Calculated properties

An O atom (bonded to 1 In, 1 Ga and 1 Zn at 1.83 to 2.13 Å) in low-density amorphous InGaZnO4 (5.53 g/cm³) (defect-free, melt-quenched sample 5) was studied in r2SCAN (remark: such values missed their lab check; a learned potential made the glass), where its electric quadrupole coupling constant C_Q of the O-17 nucleus equals 5.13 MHz and its electric-field-gradient (EFG) asymmetry η equals 0.76.